DFT results

Formula  System  Functional  Remark  ΔEIS relative to a lone neutral passivated DB and H2O gas [eV]
•Si≡O3 defect near the interface of SiO2 on Si-strained Si0.5Ge0.5(001)  3.6 Å into the amorphous SiO2 from interface 2, total charge 0, reaction: Si-Cl + H2O → Si-OH + HCl  HISS  one path at one site in one model; the reactants have a lower arrangement; not checked against measurements  0.01
As• site back-bonded to two Ga and one As, near the interface of Al2O3 grown on As-terminated GaAs(001)  1.6 Å into the GaAs from interface 2, the lower As-terminated (001) face of GaAs against Al2O3, total charge 0, reaction: As-H + H2O → As-OH + H2  HSE06  one path at one site in one model; an end point may not be fully relaxed; the path dips below its start; not checked against measurements  -0.36